Simulation summary

β-FeP4 (C2/c) by r²SCAN → bulk modulus 147 GPa
AgPbZn2O4 (I-42m) by r²SCAN → ΔEf -1.04 eV/atom
Y2Os3Ge5 (C2/c) by r²SCAN → shear modulus μ 71 GPa, Young's modulus 185 GPa
Ba4YBi2TaO12 (P2/m) by HSE → calculated bandgap energy 1.73 eV
CuAlO2 (R-3m), temperature: 300, mass of: Cu, mass: 16.0 by Boltzmann equation in PET-MAD, on a structure that the potential relaxed and DFT didn't, with Cu's mass set to 16 → relative coherence contribution to the lattice thermal conductivity at 300 K (BTE, machine-learned potential, mass of one element modified) 0.30 %, relative contribution of four-phonon processes to the scattering of heat-carrying modes at 300 K, from the Boltzmann transport equation with a machine-learned potential and one element's atomic mass modified 8.6 %, mean free path Λ50 at which the normalized cumulative κ_lat reaches 0.5 (BTE with an ML potential, one element's mass modified, T = 300 K) 60.6 nm, κ_lat(300 K) along the a axis from the BTE with MLIP force constants and mass substitution on one element 54.52 W/(m·K), MLIP-based phonon thermal conductivity in the b direction at 300 K from Boltzmann transport theory with one element's mass artificially altered 54.52 W/(m·K), phonon thermal conductivity in the c direction at 300 K from the Boltzmann transport equation using a machine-learned interatomic potential, with one element's mass altered 75.61 W/(m·K)
CoNi3Be4 (Im-3m) by r²SCAN → bulk modulus 205 GPa
MgGa2GeN4 (010) surface (Cmc21) by r²SCAN → surface energy 1.72 J m⁻²
Zr2O (001) surface (Pnnm) by r²SCAN → work function 3.20 eV
NaBiSe2 (101) surface (P41212) by r²SCAN+rVV10 → surface energy 0.38 J m⁻²
Er2HfS5 (C2/m) by r²SCAN → bulk modulus 46 GPa
ordered Sn0.5Ge0.5F3 (R-3) by r²SCAN+rVV10 → ρ 4.54 g/cm3, E_coh 4.16 eV/atom
FeCo2 (I4/mmm) by r²SCAN → ΔEf -0.14 eV/atom